* MnBeSe2 in P-4m2: DFT (LDA) (remark: doubtful: it includes the strain energy of another functional's geometry) energy of mixing from BeSe and MnSe in the F-43m structure 24.56 meV/atom